First-principles data

Crystal & Space group & System & Method & Remark & Result \\
\hline
bare GaAs(110) & - & Hf atom (bonded to 4 N, and to As of the surface) of intact adsorbed Hf(NMe2)4, coverage 0.74 per nm² & r2SCAN on r2SCAN+rVV10 geometries & - & initial-state Bader charge of Hf (no core hole) 2.30 e; Bader charge on Hf in the core-hole state, including the charge of the hole 2.22 e; adsorbate Bader electron gain in the core-hole state (overstates charge transfer) 0.38 \\
ligand redistribution RhCl(PF3)2(g) + Al(C2H5)3(g) → Rh(C2H5)(PF3)2(g) + Al(C2H5)2Cl(g) & - & - & PW6B95-D3(BJ)//ωB97X-D3(BJ) & not checked against measurements & enthalpy of reaction at 298 K -111.0 kJ mol⁻¹ \\
hydroxylated monoclinic HfO2(-111), with 2.3 terminal OH and 2.3 bridging OH per nm² & - & band of the antisymmetric Hf-O stretch of O bonded to two Hf (one mode per cell) at the reacting site before the step (O)2HfCl2* + H2O → (O)2HfCl(OH)* + HCl (earlier: HfCl4 binds at O-H and loses Cl as HCl, then the grafted group loses Cl as HCl to another O-H), 1.3 nm² cell & rev-vdW-DF2 & such values missed their lab check in r2SCAN+rVV10 & vibrational frequency in the harmonic approximation 746 cm-1 \\
Si$_3$H$_8$* → SiH$_3$SiHSiH$_3$* + H* step on a NiSi(111) slab with Ni/Si termination and 1.3 iPr-amd per nm² already adsorbed & - & 1.54 nm² cell, iPr-amd: N,N'-diisopropylacetamidinate & RPBE//rev-vdW-DF2 & an adsorbed state may be short-lived; only a state on top of the layer, and a chemisorbed one may have been missed; it may split as it lands; a lower path, on which other bonds change too, may exist; the reactant is unbound in this method, so this means little & activation energy from the adsorbed reactant 1.13 eV \\
gaseous SbH2(vinyl) & - & name: dihydrido(vinyl)antimony & binary-encounter-Bethe (BEB) theory on G0W0 levels//ωB97X-D3(BJ) & not checked against measurements & electron-impact ionisation rate coefficient for Maxwellian electrons at kT = 2 eV 4.5e-16 m³/s; electron-impact ionisation rate coefficient for Maxwellian electrons at kT = 3 eV 3.3e-15 m³/s; electron-impact ionisation rate coefficient for Maxwellian electrons at kT = 5 eV 1.9e-14 m³/s; electron-impact ionisation rate coefficient for Maxwellian electrons at kT = 10 eV 9e-14 m³/s \\
amorphous Ga-Zn-O with Ga:Zn = 1:1 & - & O atom (bonded to 1 Ga and 3 Zn; 3.86 Å from the defect) at an O vacancy holding one H (charge -1; as H on metal; the missing O was bonded to 2 Ga and 2 Zn; nearest metals Ga at 1.1 Å, Ga at 1.7 Å, Zn at 2.3 Å, Zn at 2.4 Å and Zn at 3.5 Å) & HSE06 on r2SCAN geometries & such values missed their lab check; a learned potential made the glass; metals trap two of the electrons & ¹⁷O QCC (C_Q) 4.43 MHz \\
Zn$_3$MgSe$_4$ & P$\bar{4}$3m & rhodium dopant on a magnesium site ($\mathrm{Rh_{Mg}}$), chemically ordered alloy & r2SCAN with HSE06 band edges & a charge may not be stable & highest stable defect charge state 2 e \\
SiH$_3$Cl* → SiH$_2$Cl* + H* on Si/Ti-terminated Ti$_5$Si$_3$(0001) & - & - & r2SCAN+rVV10//rev-vdW-DF2 & the same calculation in rev-vdW-DF2 missed its lab check; run without spin, with rev-vdW-DF2's change with spin added; the program warned about an electronic state; the saddle has no imaginary mode on a rigid slab; the barrier may be too low, as DFT didn't follow the whole path; it probably has a faster way to split & activation energy from the adsorbed reactant 0.37 eV \\
amorphous In-Ga-O with In:Ga = 1:5 & - & O atom (neighbours Ga at 1.82 Å (which has 4 O), Ga at 1.87 Å (5 O), Ga at 2.01 Å (5 O)), quenched sample no. 2, free of defects, convolved with a 1 eV broadening function, energies calibrated on the observed peak of ZnO & r2SCAN with a full core hole & not checked against measurements; a learned potential made the glass & X-ray absorption cross-section σ at O K-edge peak 1 of 3 1.00 Mb; cross section at the 2nd of 3 maxima in the O K-edge NEXAFS 0.95 Mb; σ$_{abs}$ at the 3rd of 3 O K-edge peaks 0.38 Mb \\
an N vacancy with added 2 H near the interface of Si3N4 on the polar faces of GaN & - & 6.0 Å into the GaN from interface 2, the N face, (000-1), of GaN against Si3N4 & DFT-r2SCAN & one site in one model; its depth differs with its charge; this method missed its lab check & relaxed N-H bond length, charge +3 1.016 Å; harmonic N-H stretch frequency at charge +3 3501 cm-1; anharmonic N–H stretch-mode frequency at charge state +3 3360 cm-1; N-D stretch frequency in the harmonic approximation, charge state +3 2558 cm-1; N-D local vibrational mode (LVM) frequency with anharmonic correction, charge state +3 2482 cm-1 \\
amorphous Ga-Zn-O with Ga:Zn = 1:2 & - & Zn atom (bonded to 4 O at 1.92 to 2.10 Å), quenched sample no. 7, free of defects & LAK on r2SCAN geometries & such values missed their lab check; a learned potential made the glass; the sign means little, as η is near 1 & ⁶⁷Zn NMR quadrupolar coupling parameter C_Q 18.8 MHz \\
adsorbate-free β-Ga$_2$O$_3$(010) & - & surface Ga atom (bonded to 4 O; 0.1 Å below the adsorbate-free surface's top heavy atom; one of 2 alike) beside reacted SiHMe3 (split into C3H9Si (on O) and H (on Ga)), coverage 0.73 × 10¹⁴ cm⁻² & PBEsol ΔSCF on r2SCAN+rVV10 geometries & its lab check passed, but had no case like this; the surface is metastable, as it has a lower form; other products may be lower & Ga 2p3/2 binding energy shift relative to the substrate peak 0.10 eV \\